1. chalcopyrite zinc silicon arsenide, -2% equibiaxial strain in (100): DFT (PBE) average electron effective mass 0.35 m_e